Calculated properties

Within DFT (r2SCAN), Sc2Zr3Pt3 (P63/mcm, no. 193) is found to have an E_f of -0.97 eV atom⁻¹.
Mn2TlSbTe (I4mm, no. 107) was studied in hybrid DFT (HSE06), where its E_f equals -0.42 eV atom⁻¹.
Within r2SCAN+rVV10, PbIF (I4/mmm) is found to have an E_f of -1.66 eV atom⁻¹.
potassium diiodoaurate(I) (KAuI2) (Pnma, no. 62) was studied in r2SCAN+rVV10, where its E_f equals -0.82 eV atom⁻¹.
Within hybrid DFT (HSE06), Hf3GeO8 (P2/c, no. 13) is found to have an E_f of -3.11 eV atom⁻¹.
CaRh5Ge3 (Cmcm) was studied in DFT (r2SCAN), where its E_f equals -0.54 eV atom⁻¹.
Fe5Si3 (P63/mcm) was studied in DFT (r2SCAN), where its E_f equals -0.24 eV atom⁻¹. Experiment gives Fe5Si3 (P63/mcm) a formation enthalpy of -245 kJ/mol (298 K).
Within hybrid DFT (HSE06), BaLu2F8 (C2/m) is found to have an E_f of -4.21 eV atom⁻¹.
Within DFT (r2SCAN), HgNb2O6 (Pbcn, no. 60) is found to have an E_f of -2.34 eV atom⁻¹.
Within DFT (PBE), Li2YSi2 (I4/mmm) is found to have an E_f of -0.50 eV atom⁻¹.
K2MnO2 (Immm) was studied in DFT (r2SCAN), where its E_f equals -1.58 eV atom⁻¹.
Within r2SCANh, K3Mg4Se4Br3 (Amm2, no. 38) is found to have an E_f of -1.68 eV atom⁻¹.